With PBEsol, we obtain for Sr2SeH2 (space group I4/mmm, #139) a static dielectric constant of 13.
Calculations on NaAlAsH (space group P6_3mc, #186) with HSE06 yield a D_calc of 2.789 g/cm³, a mean nearest-neighbour distance of 2.056 Å, a unit-cell edge length a of 3.986 Å, a cell length c of 10.90 Å and an average nearest-neighbor distance at the 3-coordinate As site of 2.449 Å.
Calculations on Zr2Cu3 (space group P4/nmm) with PBEsol yield a density of states N(E) averaged over approximately E_F ± 0.2 eV of 0.551 states/eV per atom, a modulus of rigidity (Hill average) of 47.00 GPa, a modulus of elasticity (Hill average) of 126.3 GPa, a single-crystal elastic constant C11 of 161.3 GPa, a single-crystal elastic constant C12 of 116.3 GPa and a single-crystal elastic constant C13 of 118.3 GPa. Measurements on Zr2Cu3 (amorphous) find a Young's modulus of 74.5 GPa (293 K).
Calculations on Ag2TeI6 (space group R-3, #148) with rVV10 (remark: doubtful) yield an effective mass of electrons of 0.80 m0.